Simulation summary

Q: What does r2SCAN+rVV10 give for the reaction AlI3* → Al vacancy + AlI3(g) at a top Al atom (originally bonded to 5 F) on (11-20) facet of α-AlF3 (A = 1.39 nm² per surface cell) (remark: not checked against measurements; a state may be metastable)?
A: The energy change on desorption of the etch product is 2.64 eV.

Task: estimate the ωB97M-V//r2SCAN+rVV10 result for the reaction Sn(OH)4* → Sn vacancy + Sn(OH)4(g) at a top Sn atom (originally bonded to 6 F) on SnF4 surface with (001) orientation (A = 1.65 nm² per surface cell) (remark: not checked against measurements; a state is an ion pair, not a neutral adsorbed molecule).
Answer: energy change on desorption of the etch product 5.52 eV

Task: estimate the ωB97M-V//r2SCAN+rVV10 result for the reaction Zr(NH2)2* + 2 F* → Zr vacancy + ZrF2(NH2)2(g) at a top Zr atom (originally bonded to 6 F; already out on the surface, 6.4 Å from its lattice site) on fluorinated (-111) surface of monoclinic ZrO2 with 18.0 F atoms per nm² (with surface reconstruction, 1.33 nm² surface cell) (remark: not checked against measurements; a state may be metastable; includes a rearrangement of the surface; the surface has many rebuilt forms, and lower ones may exist; the surface is metastable, as it has a lower form).
Answer: energy change on desorption of the etch product 3.32 eV

Q: What does ωB97M-V//r2SCAN+rVV10 give for the reaction Zr(THF)2* + 4 F* → ZrF4(THF)2(g) at the added Zr atom (originally bonded to 6 F) on β-ZrF4(100) with one added ZrF4 unit (1.54 nm² cell) (remark: not checked against measurements; a state may be metastable)?
A: The energy change on desorption of the etch product is 3.13 eV.

Q: What does r2SCAN+rVV10 give for the reaction Sc(CO)* + 3 F* → Sc vacancy + ScF3(CO)(g) at a top Sc atom (originally bonded to 6 F) on ScF3(100) at its sixfold site (1.62 nm² cell) (remark: not checked against measurements; a state may be metastable; includes a rearrangement of the surface; the vacancy's form may be peculiar to r2SCAN+rVV10)?
A: The energy change on desorption of the etch product is 4.32 eV.

Q: What does ωB97M-V//r2SCAN+rVV10 give for the reaction NiI* + F* → Ni vacancy + NiFI(g) at a top Ni atom (originally bonded to 5 F) on NiF2 surface with (110) orientation (A = 1.20 nm² per surface cell) (remark: not checked against measurements)?
A: The energy change on desorption of the etch product is 5.33 eV.

Q: What does RPBE//r2SCAN+rVV10 give for the reaction Cu(SCH3)* + Cl* → Cu vacancy + CuCl(SCH3)(g) at a top Cu atom (originally bonded to 4 Cl) on CuCl2 surface with (001) orientation (A = 1.67 nm² per surface cell) (remark: not checked against measurements; a lower magnetic state may exist; its electronic state is in doubt)?
A: The energy change on desorption of the etch product is 1.09 eV.

Q: What does r2SCAN+rVV10 give for the reaction Cd(CO)* + 2 F* → Cd vacancy + CdF2(CO)(g) at a top Cd atom (originally bonded to 7 F) on CdF2 surface with (111) orientation (A = 1.50 nm² per surface cell) (remark: not checked against measurements)?
A: The energy change on desorption of the etch product is 4.94 eV.